formula & space group & system & functional & result \\
\hline
orthorhombic BaLaAgTe₃ & Cmcm & evaluated at temperature T = 300 K & r2SCAN+rVV10 & frequency at which the normalised accumulated lattice thermal conductivity reaches 50% 32 cm-1; frequency at which the normalised accumulated lattice thermal conductivity reaches 90% 90 cm-1 \\
orthorhombic CaMo₂O₄ & Pmmn & evaluated at temperature T = 600 K & r2SCAN+U & median group velocity vg of the heat carriers in the direction of maximum thermal conductivity 2.8 km s⁻¹; median relaxation time τ of the heat carriers in the direction of maximum thermal conductivity 5.0 ps \\